Task: estimate the MACE-MPA-0 (machine-learned potential) result for AgSc2Sn in No. 216.
Answer: lowest optical phonon at the zone centre (negative if imaginary) 59.99 cm⁻¹

Task: estimate the MACE-MPA-0 (machine-learned potential) result for BiNbO6Pb2 in No. 123.
Answer: lowest optical phonon at the zone centre (negative if imaginary) -265.2 cm⁻¹

Task: estimate the PET-OMat-S (machine-learned potential) result for TaRuRhAl in P4mm.
Answer: lowest optical phonon at the zone centre (negative if imaginary) 117.7 cm⁻¹

Task: estimate the DFT (LDA) result for SiTeZr in No. 129 (+1% biaxial strain in the (100) plane).
Answer: lowest optical phonon at the zone centre (negative if imaginary) 84.72 cm⁻¹

Q: What does rigid-ion Morse (force field) give for tetragonal O3SrTi (-1% uniaxial strain along [001]) (remark: doubtful: the result may have an error that comes from the set-up or the analysis)?
A: The lowest optical phonon at the zone centre (negative if imaginary) is 170.2 cm⁻¹.

Task: estimate the PBE+D3(BJ) result for ordered Mg0.125Cd0.125Zn0.75S in No. 111.
Answer: lowest optical phonon at the zone centre (negative if imaginary) 63.27 cm⁻¹

Q: What does DFT-PBE give for AlBiGaSb in No. 156 (+1.5% biaxial strain in the (0001) plane, other dimensions held)?
A: The lowest optical phonon at the zone centre (negative if imaginary) is 34.51 cm⁻¹.

Task: estimate the WC result for ordered In0.5Ga0.5N in No. 156.
Answer: lowest optical phonon at the zone centre (negative if imaginary) 104.4 cm⁻¹

Q: What does MACE-MPA-0 (machine-learned potential) give for Cr2N7VZr4 in No. 12?
A: The lowest optical phonon at the zone centre (negative if imaginary) is 107.0 cm⁻¹.

Task: estimate the DFT-PBE result for wurtzite InSb in P63mc (+2% biaxial strain in the (10-10) plane, other dimensions held).
Answer: lowest optical phonon at the zone centre (negative if imaginary) 31.95 cm⁻¹

Task: estimate the DFT-PBE result for BaCuF6Ga in No. 149.
Answer: lowest optical phonon at the zone centre (negative if imaginary) -43.62 cm⁻¹

Task: estimate the MACE-MPA-0 (machine-learned potential) result for GaBAsSb in Pmm2 (remark: doubtful: it relaxed to a cell whose proportions differ from the given one's by over 8%).
Answer: lowest optical phonon at the zone centre (negative if imaginary) 78.47 cm⁻¹

Task: estimate the PET-OMAD-S (machine-learned potential) result for Pb8S6SeTe in R-3m.
Answer: lowest optical phonon at the zone centre (negative if imaginary) 21.76 cm⁻¹

Task: estimate the MACE-MPA-0 (machine-learned potential) result for Sr3Nb2TiO9 in P-3m1.
Answer: lowest optical phonon at the zone centre (negative if imaginary) 64.64 cm⁻¹

Task: estimate the DFT-r2SCAN result for CuInPt in No. 216.
Answer: lowest optical phonon at the zone centre (negative if imaginary) 111.5 cm⁻¹

Task: estimate the DFT-PBEsol result for O2Ti in No. 62 (+2.25% shear strain between [100] and [001]).
Answer: lowest optical phonon at the zone centre (negative if imaginary) 25.12 cm⁻¹

Task: estimate the PET-OMat-S (machine-learned potential) result for α-GeTe (+1% biaxial strain in the (0001) plane).
Answer: lowest optical phonon at the zone centre (negative if imaginary) 88.96 cm⁻¹

Task: estimate the MACE-MPA-0 (machine-learned potential) result for Li2O4Zn in No. 141 (remark: doubtful).
Answer: lowest optical phonon at the zone centre (negative if imaginary) -95.73 cm⁻¹

Q: What does DFT (LDA) give for S3Sb2 in No. 166?
A: The lowest optical phonon at the zone centre (negative if imaginary) is 60.92 cm⁻¹.

Task: estimate the PET-OMat-S (machine-learned potential) result for Pb2Al in I4/mmm.
Answer: lowest optical phonon at the zone centre (negative if imaginary) 38.43 cm⁻¹

Task: estimate the DFT-PBEsol result for NbRu2Ti in No. 225.
Answer: lowest optical phonon at the zone centre (negative if imaginary) 178.5 cm⁻¹

Task: estimate the RPBE result for TiCu2Al in P4/mmm.
Answer: lowest optical phonon at the zone centre (negative if imaginary) 118.2 cm⁻¹

Q: What does optB88-vdW give for AsTa in No. 187 (+3% biaxial strain in the (0001) plane, other dimensions held)?
A: The lowest optical phonon at the zone centre (negative if imaginary) is 206.8 cm⁻¹.

Task: estimate the MACE-MPA-0 (machine-learned potential) result for MoN in No. 194 (-1% biaxial strain in the (0001) plane).
Answer: lowest optical phonon at the zone centre (negative if imaginary) 109.2 cm⁻¹